Computed values

We ran HSE06 on GeLi4O6Pb (C2) and found that its calculated Eg (direct) is 4.03 eV, its bandgap calculated with spin–orbit coupling (SOC) is 3.83 eV and its calculated minimum vertical band gap in the presence of SOC is 4.03 eV. We ran HSE06 on Bi4MnS7 (C2/m) and found that its calculated Eg (direct) is 1.74 eV. We ran r²SCAN on BeF4InRb (P2_1/m) and found that its calculated Eg (direct) is 3.02 eV. When Li2Pb3Se6U (C2/m) is calculated with HSE06, the calculated Eg (direct) is 1.93 eV. We ran HSE06 on KCaRhCl6 (P-31c) and found that its calculated Eg (direct) is 3.69 eV and its bandgap calculated with spin–orbit coupling (SOC) is 3.65 eV. We ran HSE06 on CsMnUTe3 (Cmcm) and found that its calculated Eg (direct) is 0.83 eV. We ran HSE06 on CoK4Mo4O15 (P-1) and found that its calculated Eg (direct) is 4.20 eV. We ran HSE06 on AmB4O8 (C2/c) and found that its calculated Eg (direct) is 1.86 eV.